Simulation summary

With HSE06 on r2SCAN geometries, we obtain for an O atom (bonded to 3 In and 1 Zn at 1.94 to 2.38 Å) in amorphous In-Ga-Zn oxide (In:Ga:Zn = 2:1:3) (defect-free, quenched sample 2) (remark: such values missed their lab check; a learned potential made the glass) a ¹⁷O quadrupole coupling constant (C_Q) of 4.79 MHz.

Calculations on an In atom (bonded to 6 O; 2.98 Å from the defect) at interstitial H (charge +1; as a hydroxyl; nearest metals Zn at 2.5 Å, Ga at 2.5 Å, In at 2.6 Å, Ga at 2.7 Å and In at 2.8 Å) in amorphous In-Ga-Zn-O (In:Ga:Zn = 2:1:1) with r2SCAN (remark: such values missed their lab check, which had only other elements; a learned potential made the glass) yield a quadrupole coupling constant C_Q of ¹¹⁵In of 232 MHz and a quadrupolar asymmetry parameter η<sub>Q</sub> of 0.43.